Computed values

crystal, space group, system, functional, remark, result
regular Si-O bond near the a-La₂O₃/a-SiO₂ interface, -, "2.7 Å into the amorphous SiO2 from interface 1, total charge 0, reaction: among the atoms of Si-O + HF, a step that breaks La-F, La-O, La-O, La-O, La-F, O-Si and O-H and forms La-O, La-O, La-O, La-O, La-H, O-H and Si-F", hybrid DFT (HSE06), "one path at one site in one model; a more direct path may be much lower; may include a change elsewhere in the stack; the top is that of the reactants' approach, before the bond breaks; not checked against measurements", barrier for the forward reaction 0.91 eV; reverse energy barrier 0.44 eV
the reaction cyclo[CH2CH2CH2CH2CH2]* → cyclo[CH2CH2CH2CH2CH]* + H* on Al/Cu-terminated θ-CuAl2(101), -, -, optB88-vdW//rev-vdW-DF2, the same calculation in rev-vdW-DF2 missed its lab check, activation energy from the adsorbed reactant 1.56 eV; transition-state energy referenced to the vapour-phase reactant 1.09 eV
Ta, Im3̄m, "Nb randomly substituted for Ta, 12.0 per 100 lattice sites", LDA on PBEsol geometries, -, N(E_F) 1.3 states/(eV atom)
PdSi, Pnma, Cl substituting for Pd in an off-center position, RPBE + defect scattering theory, "not checked against measurements; only metastable, as the same atoms are lower as a pair", "average residual resistivity per at.% over crystal directions, dilute limit 38.0 μΩ cm per at.%"
amorphous InGaZnO4 with 6.9 OH per nm², -, "adsorbed product of the step O-Ti(NMe2)3* + H2O → O-Ti(NMe2)2(OH)* + HNMe2 (earlier: Ti(NMe2)4 binds at O-H and loses NMe2 as HNMe2), coverage 0.86 per nm²", r²SCAN on r²SCAN+rVV10 geometries, "one small patch, and a learned potential made the glass; the surface is metastable, as it has a lower form; the product may have lower forms", adsorption-induced vacuum level shift ΔE_vac (relative to the surface without adsorbate) -0.25 eV
a-InGaZnO (In:Ga:Zn = 2:1:3), -, "O atom (bonded to 3 Zn; to 4 Zn without the defect; 3.65 Å from the defect) at an O vacancy (charge +2; the missing O was bonded to 1 In, 1 Ga and 2 Zn; nearest metals Zn at 2.2 Å, Ga at 2.3 Å, Zn at 2.4 Å, In at 2.6 Å and Zn at 3.4 Å)", HSE06 on r²SCAN geometries, such values missed their lab check; a learned potential made the glass, nuclear quadrupole coupling constant C_Q of ¹⁷O 2.13 MHz
Ir(111)-(2×2) with 0.25 ML of O in fcc sites, -, "I atom (bonded to 3 Ir of the surface) of reacted TiI4 (split into I3Ti (on Ir and O) and I (on Ir)), coverage 0.98 per nm²", r²SCAN ΔSCF on r²SCAN+rVV10 geometries, "its lab check passed, but had no case like this; other products may be lower", BE(I 3d5/2) relative to the Fermi edge with single-line experimental calibration 619.72 eV
"amorphous-phase HfO₂, θ(F) = 6.7 nm⁻²", -, "etch step *HfF5 + HF(g) → *HfF5-F + H (on 1 O) (HF splitting its H-F bond), at a site where one Hf atom starts bonded to F at 1.89, F at 2.06, F at 2.09, F at 2.15, F at 2.16, O at 1.96 Å, 1.19 nm² cell", transition-state theory on HSE06-D3(BJ)//r²SCAN+rVV10, "not checked against measurements; one patch of a glass that a learned potential made; one site of one small amorphous model; the surface is metastable, as it has a lower form", "log10 of the rate per vacant site in s⁻¹ for barrier crossing from the gas phase, 1 Torr and 25 °C 5.0; log10 of the rate per vacant site in s⁻¹ for barrier crossing from the gas phase, 1 Torr and 250 °C 3.8; log10 of the rate per vacant site in s⁻¹ for barrier crossing from the gas phase, 1 Torr and 600 °C 3.2; log10 k (k in s⁻¹) at 25 °C, starting from the adsorbed state 8.6; log10 k (k in s⁻¹) at 250 °C, starting from the adsorbed state 10.1; log10 k (k in s⁻¹) at 600 °C, starting from the adsorbed state 10.9"
zircon-type HfSiO₄, -, "substitutional vanadium on the Si site, with the pure elements as reservoirs", hybrid DFT (HSE06), a hybrid suits this metal reservoir poorly; not checked against measurements, formation energy ΔE_f with the Fermi level at the center of the bandgap 1.82 eV; most stable charge state with the Fermi level at midgap 0.00 e; formation energy in the +1 charge state with the Fermi level at the valence band maximum -1.40 eV; formation energy in the 0 charge state with the Fermi level at the valence band maximum 1.82 eV; formation energy in the -1 charge state with the Fermi level at the valence band maximum 6.07 eV; formation energy in the -2 charge state with the Fermi level at the valence band maximum 12.66 eV
clean (110) surface of molybdenum, -, "band of the up-and-down vibration of H bonded to three Mo (mixed with the in-plane vibration of H bonded to three Mo; 3 modes per cell) at the reacting site after the step SiH2* → SiH* + H* (earlier: SiH4 dissociates at its bond to H, then the fragment gives H to the face), 1.1 nm² cell", rev-vdW-DF2, such values missed their lab check in r2SCAN+rVV10; the product may have lower forms, ω_harm (intensity-weighted mean) 1133 1/cm
monoclinic Ga₂O₃, -, "substitutional Ca on the Ga site (CaGa), charge 0, spin 1/2, on the Ga site with 6 O at a mean 2.00 Å, about C1 symmetry, nucleus: Ga with 6 O at 1.94 to 2.08 Å, 4.41 Å from the atom with the most spin", DD-PBE0 on HSE06 geometries, the isotropic part lacks core polarization, Fermi contact term for ⁶⁹Ga -7.68 MHz; ⁶⁹Ga anisotropic hyperfine parameter b (A∥ = a + 2b) 0.68 MHz
zinc-blende BP, -, Er incorporated on the B sublattice, G0W0 from r²SCAN + r²SCAN relaxation energies, not converged with the cell's size; not checked against measurements; 4f levels left out, (+1/0) thermodynamic transition level above the valence band edge 0.40 eV
a-InGaZnO (In:Ga:Zn = 2:1:2), -, "O atom (neighbours Zn at 2.01 Å (which has 4 O), In at 2.03 Å (4 O), In at 2.10 Å (5 O)), defect-free, quenched sample 6", HSE06 ΔSCF on r²SCAN geometries, not checked against measurements; a learned potential made the glass, O 1s XPS binding energy shift vs. the mean over O atoms in the defect-free film -0.47 eV
(111) surface of BaF₂, -, "reaction Ba* + PMe3(g) → Ba(PMe3)* at a top Ba atom (originally bonded to 7 F), 1.48 nm² cell", RPBE//r²SCAN+rVV10, not checked against measurements, reaction energy of ligand uptake 0.24 eV
rutile (TiO₂), -, "substitutional Tc on the Ti site (TcTi), charge +1, spin 1, about C2 symmetry, nucleus: O with 2 Ti at 1.95 to 1.96 Å and 1 Tc at 1.99 Å, 1.99 Å from the atom with the most spin, mean of 2 alike", DD-PBE0 on HSE06 geometries, -, ¹⁷O A_iso -0.75 MHz; electron–nuclear dipolar coupling constant T for ¹⁷O (A∥ = A_iso + 2T) 3.68 MHz; Voronoi atomic spin population ρ 0.091 electrons
a single W adatom on Cu(110) under 1.5% of biaxial tension, -, -, RPBE, "the same calculation in r2SCAN+rVV10 missed its lab check on metal adatoms; the adatom is metastable, as it's lower once it enters or rearranges the surface; functionals disagree on its spin", E_b of the adatom relative to the free atom (negative = bound) -3.536 eV
clean rutile GeO₂(110), -, "ordered monolayer of the phosphonic acid C8H19O3P (R-PO(OH)2 → RPO3H* + H*, R = octyl, H* on a surface anion), 4.2 molecules per nm², 3 per cell", rev-vdW-DF2, "this kind of calculation missed its lab check; sensitive to the slab's thickness; such changes were mostly too negative; not every molecule is bonded to the surface; a proton has passed between the heads, so the equation gives their average form", "work function change upon coating (vacuum level shift, no band bending) -2.41 eV"
aqueous Si-O scission with H₃PO₄ as the etching species (Si(OH)₂F-OSiH₃ cluster for SiO₂), -, "6 further explicit waters, etchant at 1 mol/L, associative path", ωB97M-V/SMD//B3LYP-D4, this method missed its lab check, "Gibbs free energy barrier at 25 °C (largest rise from the reactants or any preceding minimum) 63.0 kJ/mol; log₁₀(k_TST/s⁻¹) per bond (25 °C, [etchant] = 1 M) 1.8; per-bond log_10(k_TST/L mol⁻¹ s⁻¹) at 25 °C in the dilute limit 1.8"
the reaction Rh(EtCp)(cod)* → Rh(cyclo[CCH2CH2CHCHCH2CH2CH])(EtCp)* + H* on Rh(211) precovered with 11.2 H per nm², -, "1.78 nm² cell, cod: 1,5-cyclooctadiene", harmonic transition-state theory on r²SCAN+rVV10//rev-vdW-DF2, "the same calculation in rev-vdW-DF2 missed its lab check on clean surfaces' barriers; the barrier may be too high, as the path starts above the reactants' lowest state; the slab's lower magnetic state isn't used; may be too fast, as any rise to the separated fragments isn't counted", "log10 of the reactive sticking probability at 300 °C, assuming no blocking by the layer 0.0"
amorphous In-Zn mixed oxide with a molar In-to-Zn ratio of 1:2, -, "O atom (bonded to 3 In; 3.74 Å from the defect) at interstitial H (charge -1; as H on metal; nearest metals Zn at 1.9 Å, In at 1.9 Å, Zn at 1.9 Å, Zn at 3.2 Å and Zn at 3.2 Å)", DFT (r2SCAN), such values missed their lab check; a learned potential made the glass; usually not the lowest form at this charge; includes a lasting rearrangement of the glass, nuclear quadrupole coupling constant C_Q of ¹⁷O 4.25 MHz; asymmetry η_Q of the quadrupole coupling tensor 0.54
Ge(111) with every top Ge atom bearing a single Br, -, "etch step Cl2(g) → Cl (on a further Br) + Cl (on a further Ge), with the surface's Ge-Br parted, which frees BrCl (the first reaction of Cl2 near the Ge-Ge back bond of (*Ge)3GeBr), 1.25 nm² cell", r²SCAN+rVV10, -, "Cl-Cl interatomic distance at the saddle point, a bond the reaction breaks 3.04 Å; lower-bound estimate of the imaginary harmonic frequency at the transition state 214 1/cm"
α-AlF3(01-12) at its sixfold site, -, "reaction Al* + 3 F* + 3 HCOOH(g) → Al vacancy + Al(HCOO)3(g) + 3 HF(g) at a top Al atom (originally bonded to 6 F), 1.92 nm² cell", RPBE//r²SCAN+rVV10, r2SCAN+rVV10 missed its lab check on which materials etch, energy of the overall reaction per atom removed 3.70 eV
gas-phase dissociative electron attachment e⁻ + Co(CO)2(NO)(NMe3) → Co(CO)2(NO)⁻ + NMe3, -, -, ωB97M-V//ωB97X-D3(BJ), not checked against measurements; spin-contaminated, thermochemical onset at 0 K -0.46 eV
GaP, F-43m, "O on P's site at the coherent twin boundary on (111), a rotation twin, charge +1, relative to its site in the bulk on the polar fault's lower-energy side", PBEsol on rescaled r²SCAN geometries (VASP), not checked against measurements; uncertain by about 0.005 eV from the potential step across the fault, segregation energy in a hexagonally stacked layer 1.2 Å from the fault centre towards the cation face -0.034 eV; relative energy of the site in a cubic-stacked layer 2.0 Å from the fault centre towards the anion-terminated face 0.023 eV